Simulation summary

formula & symmetry & system & theory & remark & ΔE_sub [eV] \\
\hline
Sc3Zn4Si2 & P31m & In_Si, site fraction 1/6 & OFR2 & doubtful: it includes the strain energy of another functional's geometry & 0.95 \\
Hf4NiSi & P4/mcc & Al_Ni, site fraction 1/4 & HSE06 hybrid DFT & doubtful: it includes the strain energy of another functional's geometry & 0.15 \\
ZrRh3Zn2 & P-3m1 & Hf_Zr, site fraction 1/6 & PET-OMat-S (machine-learned potential) & - & -0.25 \\
CaNi4Si6 & I-42m & Sn_Si (8-fold site), site fraction 1/18 & DFT (PBEsol) & - & 0.70 \\
L12 MnNi3 & Pm-3m & Re substituting for Ni, 1 in 24 & PET-OMat-S (machine-learned potential) & - & 0.62 \\
BaGa2O4 (barium gallate) & Ama2 & Ge_Ga, site fraction 1/12 & PET-OMat-S (machine-learned potential) & - & 0.61 \\
TiRh4Zn2Al & P4/mmm & vanadium substituting for Ti, site fraction 1/4 & r2SCAN meta-GGA & - & 1.26 \\
Sr2Rh4ZnGa3 & C222 & Sn substituting for Ga (4-fold site), 1 in 9 & BEEF-vdW & - & 0.14 \\
La2Au & Pnma & Cu_Au, site fraction 1/8 & DFT (PBEsol) & - & 1.43 \\
epsilon-FeSi & P213 & Sc substituting for Fe, 1 in 32 & r2SCAN meta-GGA & doubtful: the cells may be in different spin or electronic states, so their differences needn't come from the stated change & 0.29 \\
PdNi2Si3 & P4mm & Sn_Si (site 1 of 6), site fraction 1/24 & DFT (PBEsol) & - & 1.26 \\
MnRh6Ga & Pmmm & In_Ga, site fraction 1/4 & mBEEF & doubtful: it includes the strain energy of another functional's geometry & 0.85 \\